monoclinic ZrO2 in P21/c, S dopant on an O site (S_O), charge -1, spin 1/2, on the O site with 3 Zr at a mean 2.09 Å, about C1 symmetry, nucleus: Zr with 7 O at 2.06 to 2.30 Å, 5.63 Å from the atom with the most spin | PBEsol on HSE06 geometries (remark: hardly checked against measurements for such a metal; the orbital term is left out, and may be large; the isotropic part lacks core polarization) | axial hyperfine parameter b of ⁹¹Zr (defined by A∥ = a + 2b) 0.45 MHz
HfZrO4 in Pc, N dopant on an O site adjacent to an Al dopant on a Hf site (N_O–Al_Hf), polar orthorhombic phase, Hf and Zr in alternate (001) planes, charge -1, spin 1/2, on the O site with 2 Hf and 1 Zr at a mean 2.11 Å, about C1 symmetry, nucleus: Zr with 6 O at 2.01 to 2.34 Å and 1 N at 2.25 Å, 2.25 Å from the atom with the most spin | r2SCAN on HSE06 geometries (remark: this charge is never the stable one; the isotropic part lacks core polarization; in a test radical the isotropic part was over 25% off the all-electron value) | axial hyperfine parameter b of ⁹¹Zr (defined by A∥ = a + 2b) -1.02 MHz